Relaxed structures from a DFT study of these cases:
- a Si vacancy with added H near the interface of Si4O5N2 on Si(001)
- a Si vacancy near the interface of Si4O5N2 on Si(001)

They can include metastable forms and reference structures, such as a clean host or a free molecule. Learned potentials proposed many of the starting structures, and made any amorphous part.

A periodic cell (H7N22O54Si153, net moment 1 μB), relaxed in r2SCAN:
236
Lattice="11.5491 0 0 0 11.5491 0 -0.5436 -0.5228 28.8671" pbc="T T T"
O 10.917 7.299 0.168
O 3.307 11.325 0.317
O 0.399 11.352 0.294
Si 10.304 11.419 0.494
Si 2.2 3.558 0.645
Si 9.301 3.846 0.568
O 5.146 6.026 0.584
Si 4.572 7.538 0.647
Si 4.95 11.253 0.62
Si 5.203 3.284 0.822
Si 9.471 7.452 1.006
Si 2.272 7.593 1.006
Si 1.85 11.353 1.113
Si 9.562 1.79 1.804
O 5.553 8.072 1.835
Si 5.471 5.239 2.029
Si 1.793 5.529 2.008
Si 9.553 9.584 1.957
Si 5.487 1.457 2.129
Si 1.84 1.829 2.223
Si 9.376 5.519 2.225
Si 5.535 9.665 2.281
Si 1.819 9.426 2.373
Si 7.584 1.723 3.255
Si 11.355 1.861 3.4
Si 7.386 5.611 3.408
Si 11.405 5.563 3.415
Si 7.616 9.657 3.385
Si 3.647 5.563 3.495
Si 11.34 9.46 3.508
Si 3.698 1.727 3.622
Si 3.689 9.57 3.734
Si 7.491 3.655 4.72
Si 7.497 7.614 4.697
Si 7.582 -0.06 4.812
Si 11.381 3.707 4.843
Si 11.355 7.501 4.802
Si 11.363 11.454 4.775
Si 3.697 3.69 4.904
Si 3.697 7.515 4.865
Si 3.64 11.452 5.046
Si 9.414 3.708 6.136
Si 9.407 7.536 6.125
Si 1.665 -0.106 6.247
Si 9.478 -0.096 6.184
Si 1.743 3.687 6.224
Si 5.641 3.677 6.205
Si 1.733 7.537 6.178
Si 5.639 7.56 6.176
Si 5.657 11.434 6.215
Si 5.647 5.63 7.543
Si 9.419 5.627 7.521
Si 1.706 9.48 7.525
Si 5.618 9.487 7.541
Si 9.446 9.485 7.495
Si 1.719 1.791 7.605
Si 5.622 1.777 7.587
Si 9.451 1.813 7.55
Si 1.742 5.63 7.567
Si 3.674 1.767 8.914
Si 7.54 1.779 8.928
Si 11.353 1.803 8.943
Si 3.694 5.637 8.906
Si 7.539 5.624 8.93
Si 11.349 5.633 8.911
Si 3.648 9.503 8.857
Si 7.543 9.495 8.894
Si 11.356 9.493 8.894
Si 3.663 7.603 10.237
Si 7.551 7.576 10.249
Si 3.657 -0.158 10.265
Si -0.193 -0.139 10.284
Si 7.536 -0.143 10.291
Si -0.176 3.71 10.296
Si 3.681 3.688 10.262
Si 7.515 3.691 10.281
Si -0.178 7.589 10.255
Si 1.746 -0.134 11.649
Si 5.58 -0.131 11.619
Si 1.772 3.681 11.646
Si 5.588 3.699 11.642
Si 9.434 3.652 11.619
Si 1.747 7.568 11.635
Si 5.606 7.647 11.562
Si 9.467 7.608 11.623
Si 9.453 -0.152 11.679
Si 9.478 5.62 12.847
Si 5.531 5.719 12.857
Si 5.558 1.758 13.015
Si 1.756 5.616 12.974
Si 1.685 9.499 12.979
Si 5.685 9.531 13.005
Si 1.739 1.766 13.056
Si 9.437 1.762 13.053
Si 9.434 9.494 13.077
H 4.421 9.457 13.793
Si 7.513 5.781 14.049
Si -0.217 5.441 14.256
Si 3.689 5.749 14.331
Si -0.192 1.702 14.439
Si 7.474 1.723 14.382
Si 3.666 1.79 14.436
Si -0.163 9.414 14.405
Si 7.538 9.621 14.519
Si 7.326 3.859 15.287
Si -0.127 7.359 15.543
Si 7.514 7.547 15.605
Si 3.596 3.826 15.733
Si -0.202 -0.245 15.812
Si -0.277 3.603 15.835
Si 3.707 -0.082 15.874
Si 3.725 7.449 16.028
Si 7.605 -0.019 16.059
Si 9.058 3.855 16.757
Si 5.615 4.425 16.801
Si 9.478 7.082 16.787
Si 1.714 0.164 17.05
H 1.649 1.663 17.048
Si 5.787 6.776 16.99
Si 1.654 6.862 16.983
Si 1.683 4.354 17.078
Si 5.573 -0.062 17.328
N 9.286 5.422 17.424
Si 9.666 -0.049 17.483
O 8.3 2.752 17.789
O 5.37 10.095 18.238
O 6.026 3.928 18.347
O 1.319 7.827 18.278
N 9.763 7.627 18.428
O 10.237 1.108 18.536
N 5.656 1.32 18.452
O 6.306 6.932 18.538
O 9.459 10.226 18.471
Si 6.899 2.582 18.618
O 1.978 3.68 18.555
Si 9.704 5.998 18.96
Si 1.837 -0.069 19.384
Si 9.378 8.929 19.436
O 11.139 5.44 19.471
N 3.555 -0.121 19.63
O 3.403 8.651 19.57
Si 4.422 9.921 19.569
Si 1.795 8.362 19.721
Si 4.538 1.302 19.808
Si 7.147 7.041 19.918
Si 10.859 1.314 20.041
N 1.039 1.473 19.971
Si 1.92 3.021 20.041
N 7.794 8.65 20.034
O 7.4 2.312 20.125
N 8.494 5.906 20.143
N 1.182 9.98 20.089
N 3.482 2.51 20.58
O 1.36 7.088 20.718
O 7.549 -0.316 20.813
Si 0.447 5.688 20.834
O 10.363 9.018 20.778
O 5.401 9.683 20.835
O 10.586 -0.014 20.915
O 10.139 2.498 20.893
O 1.325 4.279 20.981
H 6.151 6.813 20.965
Si 7.007 9.731 21.085
Si 7.045 1.172 21.248
Si -0.117 10.191 21.201
N 5.365 1.144 21.362
Si 9.019 5.63 21.75
N 10.751 5.852 22.045
H 2.897 0.516 22.102
Si 3.877 1.605 22.086
O 8.621 4.144 22.247
Si 9.253 2.661 22.268
O 8.001 1.636 22.466
O 8.107 6.689 22.572
O 7.318 9.266 22.62
O 0.516 10.387 22.692
Si 7.234 7.81 23.33
O 5.646 7.42 23.374
O 10.192 2.432 23.554
O 3.945 2.05 23.655
Si 10.965 6.157 23.73
H 1.247 4.709 23.756
O 10.806 7.744 24.074
Si 1.008 10.897 24.18
H 7.08 4.379 24.342
N 0.867 5.46 24.318
O 3.23 8.092 24.338
O 2.521 -0.07 24.377
O 9.652 5.532 24.473
O 0.071 0.567 24.664
Si 4.709 7.512 24.691
Si 3.584 1.041 24.922
Si 10.49 1.676 24.948
N 7.84 7.747 24.931
N 0.88 9.486 25.133
N 7.112 4.952 25.174
Si 8.388 6.084 25.328
Si 10.907 8.757 25.344
O 4.921 0.276 25.422
O 4.601 6.028 25.378
O 9.792 9.921 25.424
Si 2.201 8.506 25.545
O 9.207 0.929 25.596
N 5.381 8.622 25.822
O 10.984 2.808 25.977
Si 1.355 5.553 25.972
Si 7.062 8.833 26.04
N 7.276 10.555 26.022
O 3.032 1.952 26.14
Si 5.735 5.146 26.169
O 1.814 7.082 26.22
Si 8.903 11.021 26.236
O 2.482 4.473 26.399
Si 5.938 -0.077 26.654
O 10.878 7.92 26.723
O 2.963 9.387 26.654
N 5.101 3.672 26.792
Si 3.407 3.289 27.015
N 0.011 5.264 27.017
N 8.872 6.155 26.954
Si 4.457 9.107 27.172
O 6.499 1.3 27.301
Si -0.392 3.625 27.352
O 6.294 6.037 27.419
Si 10.461 6.516 27.431
O 7.455 8.385 27.559
O 9.231 11.015 27.828
Si 6.086 2.755 27.925
N 5.105 10.543 27.88
Si 7.626 6.798 27.954
O 0.732 2.829 28.186
O 4.378 7.893 28.218
O 9.904 3.607 28.339
O 7.442 3.452 28.466
H 1.209 7.324 28.52
N 3.196 2.987 28.729

A periodic cell (H7N22O54Si153, charge -2, net moment 1 μB), relaxed in r2SCAN:
236
Lattice="11.5491 0 0 0 11.5491 0 -0.5436 -0.5228 28.8671" pbc="T T T"
O 10.912 7.291 0.153
O 0.396 11.347 0.287
O 3.3 11.317 0.31
Si 10.3 11.416 0.494
Si 9.3 3.838 0.564
O 5.141 6.021 0.582
Si 4.567 7.533 0.645
Si 4.943 11.247 0.622
Si 2.194 3.558 0.653
Si 5.195 3.281 0.826
Si 9.469 7.447 1
Si 2.269 7.588 1.013
Si 1.844 11.348 1.114
Si 9.559 1.784 1.804
O 5.558 8.072 1.82
Si 5.468 5.236 2.032
Si 1.789 5.524 2.018
Si 9.549 9.579 1.957
Si 5.481 1.451 2.129
Si 1.834 1.823 2.227
Si 9.375 5.513 2.22
Si 5.531 9.66 2.285
Si 1.814 9.423 2.377
Si 7.579 1.714 3.257
Si 11.348 1.853 3.407
Si 7.386 5.603 3.409
Si 11.398 5.557 3.424
Si 7.612 9.65 3.39
Si 3.646 5.555 3.503
Si 11.334 9.454 3.514
Si 3.692 1.718 3.63
Si 3.686 9.561 3.738
Si 7.488 3.646 4.723
Si 7.493 7.605 4.704
Si 7.579 -0.068 4.82
Si 11.348 7.495 4.812
Si 11.356 11.445 4.787
Si 3.693 3.681 4.915
Si 11.369 3.699 4.852
Si 3.692 7.507 4.875
Si 3.637 11.442 5.054
Si 9.4 7.529 6.14
Si 9.47 -0.105 6.201
Si 1.733 3.677 6.232
Si 5.642 3.668 6.212
Si 9.402 3.699 6.15
Si 1.728 7.529 6.188
Si 5.636 7.551 6.186
Si 5.654 11.423 6.226
Si 1.661 11.431 6.258
Si 9.408 5.62 7.536
Si 1.702 9.469 7.541
Si 9.435 9.476 7.518
Si 1.712 1.782 7.615
Si 5.624 1.768 7.596
Si 9.443 1.805 7.57
Si 1.733 5.619 7.576
Si 5.646 5.619 7.553
Si 5.61 9.476 7.556
Si 3.673 1.756 8.917
Si 3.69 5.624 8.908
Si 11.339 5.628 8.925
Si 3.643 9.491 8.878
Si 7.528 9.485 8.922
Si 11.348 9.479 8.912
Si 7.531 1.761 8.955
Si 11.349 1.785 8.961
Si 7.53 5.631 8.955
Si 3.646 7.576 10.246
Si -0.183 -0.156 10.308
Si 3.646 -0.158 10.276
Si 7.507 -0.162 10.332
Si -0.173 3.7 10.306
Si 3.68 3.676 10.267
Si 7.513 3.686 10.292
Si -0.182 7.575 10.279
Si 7.514 7.578 10.298
Si 9.435 3.643 11.63
Si 9.454 7.608 11.643
Si 5.555 7.673 11.618
Si 5.542 -0.196 11.671
Si 9.448 -0.183 11.686
Si 1.774 3.672 11.659
Si 5.587 3.702 11.652
Si 1.738 7.588 11.653
Si 1.75 11.336 11.677
Si 9.472 5.612 12.862
Si 5.496 5.717 12.883
Si 1.75 1.734 13.043
Si 5.559 1.746 13.006
Si 9.446 1.739 13.05
Si 1.783 5.617 12.982
Si 2.037 9.455 13.07
Si 5.383 9.505 13.125
Si 9.45 9.483 13.117
Si 7.498 5.772 14.058
Si -0.203 5.44 14.253
Si -0.028 9.388 14.326
Si -0.177 1.689 14.436
Si 7.481 1.713 14.372
Si 3.676 1.875 14.43
Si 3.684 5.808 14.405
Si 7.448 9.593 14.48
H 3.882 10.307 15.168
Si 7.329 3.838 15.294
Si -0.071 7.365 15.534
Si 7.489 7.539 15.619
Si 3.608 3.86 15.732
Si -0.249 3.596 15.831
Si -0.155 11.261 15.775
Si 3.765 0.051 15.89
Si 3.747 7.697 15.886
Si 7.618 -0.041 16.036
Si 9.083 3.855 16.741
Si 9.501 7.096 16.739
Si 5.631 4.437 16.804
Si 1.78 6.87 16.915
Si 1.74 0.197 17.028
Si 5.698 6.781 16.957
H 1.634 1.689 17.08
Si 1.702 4.385 17.073
Si 5.606 0.001 17.336
Si 9.701 -0.058 17.442
N 9.306 5.433 17.392
O 8.335 2.782 17.823
O 1.375 7.799 18.246
O 5.388 10.142 18.232
O 6.051 3.96 18.37
N 9.781 7.636 18.401
O 10.27 1.098 18.515
N 5.695 1.355 18.49
O 6.276 6.952 18.516
O 9.479 10.241 18.467
Si 6.928 2.624 18.637
O 1.994 3.691 18.56
Si 9.712 6.01 18.921
Si 1.856 -0.054 19.353
Si 9.393 8.932 19.405
O 11.133 5.439 19.465
N 3.57 -0.097 19.641
O 3.424 8.673 19.578
Si 4.438 9.945 19.551
Si 1.816 8.364 19.676
Si 4.558 1.323 19.814
Si 7.14 7.055 19.867
Si 10.879 1.312 20.019
N 1.055 1.482 19.975
Si 1.93 3.034 20.034
N 7.806 8.661 20.009
N 8.498 5.924 20.114
N 1.194 9.984 20.053
O 7.422 2.345 20.154
N 3.492 2.526 20.597
O 1.365 7.103 20.703
O 7.565 -0.301 20.822
Si 0.455 5.702 20.809
O 10.372 9.02 20.761
O 5.417 9.704 20.823
O 10.609 -0.009 20.911
O 10.153 2.491 20.882
H 6.177 6.835 20.95
O 1.332 4.295 20.985
Si 7.023 9.739 21.058
Si -0.099 10.187 21.164
Si 7.057 1.187 21.25
N 5.378 1.161 21.381
Si 9.023 5.638 21.71
N 10.754 5.864 22.028
H 2.908 0.52 22.112
Si 3.882 1.614 22.085
Si 9.265 2.664 22.247
O 8.64 4.151 22.225
O 8.016 1.641 22.477
O 8.112 6.671 22.575
O 7.326 9.26 22.599
O 0.536 10.367 22.669
Si 7.237 7.806 23.304
O 5.647 7.418 23.366
O 10.197 2.447 23.549
O 3.939 2.056 23.663
H 1.308 4.785 23.702
Si 10.959 6.157 23.708
O 10.792 7.744 24.063
Si 1.008 10.885 24.151
H 7.076 4.385 24.326
N 0.862 5.462 24.307
O 3.229 8.083 24.332
O 2.515 -0.074 24.379
O 9.661 5.529 24.475
O 0.06 0.549 24.634
Si 4.712 7.509 24.681
Si 3.578 1.039 24.918
Si 10.492 1.67 24.927
N 7.835 7.746 24.915
N 0.879 9.478 25.12
N 7.113 4.948 25.165
Si 8.387 6.085 25.311
Si 10.905 8.752 25.332
O 4.914 0.27 25.42
O 4.603 6.024 25.369
O 9.79 9.915 25.425
Si 2.197 8.498 25.537
O 9.209 0.924 25.584
N 5.378 8.619 25.815
O 10.999 2.783 25.974
Si 1.35 5.547 25.959
Si 7.06 8.83 26.026
N 7.273 10.554 26.017
O 3.029 1.943 26.145
Si 5.736 5.14 26.162
O 1.817 7.074 26.218
Si 8.901 11.02 26.231
O 2.479 4.467 26.388
O 2.961 9.381 26.645
Si 5.931 -0.083 26.652
O 10.881 7.912 26.71
N 5.097 3.669 26.789
N 8.867 6.156 26.939
Si 3.402 3.285 27.015
N 0.004 5.255 27
Si 4.453 9.1 27.167
O 6.489 1.296 27.299
Si -0.395 3.615 27.343
O 6.294 6.032 27.411
Si 10.457 6.51 27.418
O 7.451 8.381 27.545
O 9.228 11.017 27.823
Si 6.077 2.751 27.928
Si 7.625 6.796 27.946
N 5.1 10.535 27.877
O 0.726 2.833 28.191
O 4.369 7.88 28.206
O 9.889 3.596 28.314
O 7.435 3.444 28.464
H 1.208 7.309 28.524
N 3.19 2.988 28.728

A periodic cell (H7N22O54Si153, charge -3), relaxed in r2SCAN:
236
Lattice="11.5491 0 0 0 11.5491 0 -0.5436 -0.5228 28.8671" pbc="T T T"
O 10.916 7.293 0.154
O 0.406 11.346 0.275
O 3.304 11.313 0.303
Si 10.311 11.418 0.504
Si 9.303 3.836 0.566
O 5.143 6.024 0.585
Si 4.57 7.536 0.647
Si 4.946 11.25 0.627
Si 2.2 3.56 0.659
Si 5.197 3.283 0.831
Si 9.475 7.45 1.009
Si 2.274 7.591 1.022
Si 1.851 11.349 1.113
Si 9.56 1.785 1.809
O 5.566 8.079 1.813
Si 5.47 5.238 2.038
Si 1.791 5.526 2.024
Si 9.555 9.584 1.966
Si 5.481 1.454 2.132
Si 1.839 1.823 2.227
Si 9.38 5.512 2.222
Si 5.538 9.664 2.288
Si 1.817 9.429 2.384
Si 7.578 1.723 3.26
Si 11.356 1.854 3.408
Si 7.389 5.608 3.413
Si 11.402 5.562 3.429
Si 7.617 9.653 3.397
Si 3.648 5.561 3.509
Si 11.339 9.459 3.526
Si 3.694 1.727 3.634
Si 3.691 9.567 3.742
Si 7.483 3.652 4.735
Si 7.492 7.609 4.718
Si 7.577 -0.061 4.826
Si 11.345 7.5 4.827
Si 11.355 11.453 4.799
Si 3.692 3.689 4.924
Si 11.377 3.701 4.856
Si 3.692 7.514 4.884
Si 3.639 11.45 5.059
Si 9.41 3.704 6.147
Si 9.464 -0.097 6.212
Si 1.738 3.692 6.248
Si 5.636 3.684 6.229
Si 1.728 7.54 6.2
Si 9.398 7.537 6.155
Si 5.633 7.561 6.201
Si 5.652 11.432 6.238
Si 1.664 -0.106 6.268
Si 9.398 5.615 7.533
Si 1.701 9.481 7.55
Si 9.415 9.486 7.53
Si 1.72 1.793 7.632
Si 5.62 1.78 7.607
Si 9.437 1.819 7.573
Si 1.737 5.637 7.596
Si 5.638 5.633 7.572
Si 5.604 9.488 7.573
Si 3.678 1.766 8.947
Si 11.326 5.62 8.918
Si 3.689 5.657 8.948
Si 3.635 9.506 8.899
Si 7.517 9.498 8.948
Si 11.337 9.491 8.908
Si 7.527 1.783 8.966
Si 11.345 1.802 8.965
Si 7.527 5.653 8.966
Si 3.67 -0.155 10.313
Si 7.49 -0.134 10.344
Si 11.344 -0.142 10.305
Si -0.172 3.707 10.328
Si 3.684 3.697 10.289
Si 7.498 3.711 10.304
Si 3.657 7.613 10.297
Si 7.453 7.589 10.324
Si 11.309 7.572 10.252
Si 9.425 3.654 11.637
Si 1.68 7.529 11.604
Si 9.413 7.618 11.635
Si 5.567 -0.168 11.717
Si 9.432 -0.16 11.691
Si 1.734 -0.139 11.661
Si 1.781 3.67 11.684
Si 5.582 3.757 11.683
Si 5.539 7.808 11.717
Si 9.45 5.629 12.863
Si 5.475 5.791 12.892
Si 5.548 1.791 13.017
Si 1.77 5.617 13.005
Si 1.651 9.449 12.95
Si 1.788 1.748 13.1
Si 9.446 1.755 13.064
Si 9.378 9.495 13.106
Si 5.362 9.662 13.331
H 2.918 9.368 13.739
Si 7.478 5.802 14.065
Si -0.228 5.44 14.254
Si -0.173 1.691 14.446
Si 7.476 1.729 14.377
Si 3.668 5.836 14.431
Si -0.203 9.401 14.394
Si 3.719 1.763 14.513
Si 7.47 9.642 14.511
Si 7.311 3.861 15.287
Si -0.095 7.352 15.549
Si 7.482 7.569 15.627
Si 3.912 11.196 15.624
Si 3.596 3.838 15.718
Si -0.118 -0.261 15.816
Si -0.264 3.596 15.835
Si 3.723 7.742 15.938
Si 7.638 -0.016 16.054
Si 9.062 3.857 16.734
Si 9.48 7.088 16.75
Si 5.603 4.45 16.797
Si 1.925 0.061 16.912
Si 1.766 6.863 16.925
H 1.91 1.569 16.956
Si 5.691 6.799 16.961
Si 1.699 4.381 17.054
Si 5.57 -0.04 17.267
Si 9.706 -0.051 17.444
N 9.288 5.427 17.405
O 8.307 2.77 17.795
O 5.403 10.133 18.243
O 1.342 7.779 18.26
N 5.66 1.337 18.446
O 6.031 3.952 18.357
N 9.775 7.63 18.41
O 10.24 1.11 18.526
O 1.993 3.693 18.544
O 6.272 6.945 18.525
O 9.487 10.241 18.469
Si 6.895 2.601 18.599
Si 9.708 6.004 18.927
Si 1.865 -0.081 19.278
Si 9.395 8.933 19.406
O 11.129 5.432 19.467
Si 4.44 9.932 19.544
N 3.566 -0.117 19.642
O 3.421 8.659 19.569
Si 1.812 8.353 19.674
Si 4.55 1.304 19.784
N 1.06 1.464 19.91
Si 7.141 7.052 19.869
Si 10.887 1.308 20.006
Si 1.93 3.017 20.005
N 7.809 8.655 20.012
N 1.191 9.976 20.029
O 7.408 2.323 20.115
N 8.497 5.919 20.121
N 3.487 2.513 20.577
O 1.369 7.089 20.71
O 7.562 -0.313 20.816
Si 0.459 5.688 20.806
O 10.372 9.024 20.765
O 5.41 9.683 20.828
O 10.624 -0.004 20.916
O 10.173 2.49 20.884
O 1.329 4.274 20.972
H 6.183 6.835 20.957
Si 7.016 9.731 21.055
Si 7.051 1.179 21.224
Si -0.087 10.188 21.15
N 5.374 1.149 21.359
Si 9.025 5.632 21.712
N 10.758 5.854 22.03
H 2.9 0.513 22.102
Si 3.879 1.602 22.061
Si 9.268 2.656 22.237
O 8.643 4.143 22.223
O 8.013 1.638 22.449
O 8.118 6.663 22.584
O 7.325 9.254 22.599
O 0.553 10.358 22.658
Si 7.241 7.802 23.304
O 5.651 7.41 23.37
O 3.945 2.046 23.643
O 10.185 2.438 23.551
H 1.322 4.793 23.699
Si 10.962 6.152 23.708
O 10.796 7.739 24.065
Si 1.015 10.88 24.141
H 7.08 4.387 24.33
N 0.864 5.457 24.309
O 3.234 8.079 24.332
O 2.521 -0.076 24.377
O 9.666 5.526 24.481
O 0.062 0.543 24.62
Si 4.717 7.507 24.685
Si 3.587 1.04 24.906
Si 10.497 1.665 24.926
N 7.839 7.747 24.917
N 0.883 9.476 25.115
N 7.117 4.95 25.169
Si 8.392 6.087 25.315
Si 10.91 8.749 25.332
O 4.921 0.27 25.415
O 4.608 6.024 25.376
O 9.795 9.912 25.43
Si 2.201 8.496 25.536
O 9.22 0.92 25.595
N 5.382 8.621 25.815
O 11.017 2.777 25.969
Si 1.352 5.545 25.961
Si 7.064 8.831 26.027
N 7.278 10.555 26.018
O 3.039 1.948 26.131
Si 5.741 5.141 26.169
O 1.82 7.072 26.215
Si 8.907 11.016 26.241
O 2.483 4.466 26.387
O 2.964 9.381 26.64
Si 5.934 -0.082 26.652
O 10.888 7.911 26.711
N 5.102 3.67 26.79
N 8.871 6.16 26.942
Si 3.407 3.284 27.015
N 0.005 5.253 27
Si 4.456 9.101 27.169
O 6.492 1.298 27.295
Si -0.391 3.61 27.342
O 6.301 6.034 27.416
Si 10.461 6.509 27.421
O 7.455 8.383 27.546
O 9.231 11.011 27.831
Si 6.079 2.75 27.934
N 5.102 10.536 27.875
Si 7.632 6.799 27.953
O 0.732 2.837 28.193
O 4.368 7.876 28.2
O 9.886 3.584 28.301
O 7.438 3.447 28.462
H 1.212 7.314 28.532
N 3.194 2.987 28.724

A periodic cell (H7N22O54Si153, charge -3), relaxed in r2SCAN:
236
Lattice="11.5491 0 0 0 11.5491 0 -0.5436 -0.5228 28.8671" pbc="T T T"
O 10.906 7.296 0.155
O 0.393 11.335 0.271
O 3.292 11.302 0.298
Si 10.297 11.412 0.493
Si 2.193 3.547 0.648
Si 9.293 3.833 0.581
O 5.135 6.014 0.582
Si 4.558 7.524 0.645
Si 4.933 11.239 0.627
Si 5.197 3.274 0.832
Si 9.463 7.443 1.009
Si 2.261 7.581 1.018
Si 1.837 11.338 1.109
Si 9.547 1.773 1.808
O 5.551 8.07 1.812
Si 5.46 5.23 2.037
Si 1.775 5.513 2.014
Si 9.539 9.578 1.961
Si 5.47 1.442 2.131
Si 1.824 1.812 2.22
Si 9.358 5.51 2.23
Si 5.523 9.654 2.289
Si 1.804 9.418 2.381
Si 7.566 1.708 3.26
Si 11.341 1.84 3.406
Si 11.387 5.547 3.426
Si 7.37 5.6 3.418
Si 7.602 9.642 3.396
Si 3.631 5.548 3.502
Si 11.324 9.446 3.519
Si 3.679 1.714 3.629
Si 3.676 9.556 3.743
Si 7.469 3.639 4.732
Si 7.479 7.599 4.718
Si 7.564 -0.075 4.827
Si 11.335 7.485 4.819
Si 11.343 11.436 4.797
Si 3.672 3.677 4.918
Si 11.356 3.687 4.855
Si 3.679 7.5 4.879
Si 3.624 11.439 5.059
Si 9.388 7.512 6.147
Si 1.716 3.676 6.243
Si 5.619 3.673 6.219
Si 9.39 3.685 6.151
Si 1.715 7.523 6.194
Si 5.619 7.548 6.198
Si 5.638 11.421 6.239
Si 9.453 11.428 6.212
Si 1.65 11.425 6.269
Si 9.393 5.599 7.536
Si 1.695 9.46 7.548
Si 9.419 9.454 7.526
Si 1.691 1.78 7.627
Si 5.595 1.775 7.603
Si 9.418 1.794 7.571
Si 1.719 5.619 7.59
Si 5.624 5.618 7.568
Si 5.593 9.473 7.571
Si 3.649 1.75 8.938
Si 3.672 5.64 8.938
Si 11.321 5.616 8.93
Si 3.627 9.483 8.899
Si 7.518 9.466 8.934
Si 11.335 9.459 8.913
Si 7.501 1.767 8.959
Si 11.318 1.768 8.966
Si 7.516 5.631 8.96
Si 3.627 -0.17 10.298
Si 7.476 -0.16 10.314
Si 11.348 -0.179 10.306
Si 3.66 3.681 10.28
Si 7.493 3.696 10.305
Si 11.354 3.685 10.312
Si 3.63 7.584 10.296
Si 7.455 7.56 10.325
Si 11.344 7.559 10.289
Si 9.418 7.633 11.633
Si 9.412 -0.152 11.659
Si 1.75 3.631 11.668
Si 5.565 3.706 11.668
Si 9.419 3.671 11.651
Si 1.702 7.597 11.679
Si 5.521 7.755 11.697
Si 1.719 11.292 11.687
Si 5.541 11.298 11.667
Si 5.485 5.741 12.891
Si 9.461 5.657 12.883
Si 1.792 1.682 13.05
Si 5.604 1.7 12.951
Si 1.732 5.591 12.965
Si 9.49 1.758 13.053
Si 1.952 9.441 13.137
Si 9.314 9.528 13.082
Si 5.202 9.584 13.293
Si 7.476 5.783 14.079
Si -0.199 9.52 14.226
Si 7.514 1.674 14.34
Si -0.207 5.518 14.293
Si 3.769 1.536 14.386
Si 3.635 5.522 14.361
Si -0.124 1.747 14.46
Si 7.364 9.633 14.474
Si 7.465 3.801 15.245
Si 11.235 7.532 15.445
Si 3.8 3.507 15.592
Si 7.308 7.567 15.622
Si 3.881 11.125 15.681
Si -0.119 -0.228 15.79
Si -0.109 3.693 15.854
Si 7.621 -0.043 16.038
H 2.03 9.352 16.354
Si 3.262 6.454 16.517
Si 9.176 3.863 16.75
Si 5.736 4.31 16.726
Si 9.332 7.137 16.749
Si 1.569 7.99 16.721
Si 1.908 0.147 16.924
H 1.863 1.655 16.981
Si 2.094 4.256 16.968
Si 5.618 6.631 17.026
Si 5.56 -0.029 17.263
Si 9.714 -0.025 17.426
N 9.274 5.46 17.389
O 8.395 2.778 17.8
O 5.401 10.134 18.243
O 6.101 3.896 18.321
O 1.127 8.035 18.312
N 9.708 7.668 18.392
O 10.288 1.124 18.514
N 5.723 1.32 18.47
O 2.162 3.718 18.533
O 6.271 6.846 18.539
O 9.455 10.283 18.467
Si 6.981 2.563 18.599
Si 9.714 6.043 18.907
Si 1.875 -0.006 19.302
O 11.152 5.502 19.432
Si 9.36 8.975 19.399
O 3.372 8.713 19.517
Si 4.427 9.965 19.533
N 3.585 -0.069 19.639
Si 1.761 8.47 19.714
Si 4.597 1.33 19.795
N 1.085 1.544 19.918
Si 7.148 7.03 19.879
Si 10.91 1.376 19.996
Si 1.995 3.068 20.003
N 7.779 8.651 20.008
O 7.483 2.296 20.117
N 8.518 5.921 20.119
N 1.208 10.089 20.125
N 3.533 2.54 20.602
O 1.362 7.158 20.694
O 10.357 9.096 20.744
O 7.566 -0.336 20.833
Si 0.473 5.741 20.779
O 5.379 9.684 20.827
O 10.614 0.085 20.93
O 10.199 2.565 20.868
O 1.37 4.344 20.922
H 6.19 6.816 20.968
Si 6.985 9.72 21.06
Si 7.091 1.168 21.233
Si -0.122 10.269 21.18
N 5.415 1.169 21.372
Si 9.042 5.636 21.711
N 10.777 5.867 22.018
H 2.944 0.515 22.101
Si 3.915 1.611 22.073
Si 9.299 2.672 22.233
O 8.655 4.153 22.239
O 8.062 1.632 22.448
O 8.128 6.669 22.575
O 7.297 9.243 22.601
O 0.466 10.406 22.709
Si 7.236 7.79 23.305
O 5.648 7.386 23.371
O 10.225 2.434 23.539
O 3.962 2.048 23.656
H 1.338 4.804 23.701
Si 10.972 6.156 23.703
O 10.804 7.743 24.059
Si 0.996 10.901 24.176
H 7.084 4.379 24.324
N 0.869 5.458 24.313
O 3.231 8.069 24.332
O 2.511 -0.068 24.37
O 9.671 5.53 24.47
O 0.073 0.567 24.705
Si 4.713 7.492 24.686
Si 3.584 1.038 24.91
Si 10.48 1.677 24.938
N 7.839 7.739 24.914
N 0.882 9.479 25.125
N 7.12 4.942 25.163
Si 8.396 6.079 25.311
Si 10.907 8.751 25.33
O 4.91 0.256 25.422
O 4.604 6.009 25.374
O 9.791 9.915 25.419
Si 2.2 8.496 25.536
O 9.189 0.919 25.566
N 5.38 8.605 25.815
O 10.941 2.805 25.988
Si 1.353 5.546 25.967
Si 7.061 8.82 26.025
N 7.27 10.543 26.015
O 3.033 1.947 26.132
Si 5.743 5.129 26.165
O 1.819 7.074 26.221
Si 8.897 11.016 26.227
O 2.485 4.468 26.391
O 2.968 9.383 26.635
Si 5.927 -0.096 26.655
O 10.878 7.912 26.707
N 5.103 3.66 26.789
N 8.872 6.15 26.939
Si 3.406 3.28 27.016
N 0.008 5.259 27.006
Si 4.455 9.088 27.169
O 6.484 1.284 27.297
Si -0.401 3.622 27.359
O 6.3 6.023 27.411
Si 10.459 6.512 27.423
O 7.455 8.372 27.543
O 9.229 11.02 27.816
Si 6.082 2.74 27.933
Si 7.63 6.787 27.949
N 5.1 10.521 27.879
O 0.74 2.827 28.168
O 4.357 7.862 28.196
O 7.454 3.428 28.44
O 9.912 3.617 28.364
H 1.203 7.31 28.529
N 3.194 2.979 28.724
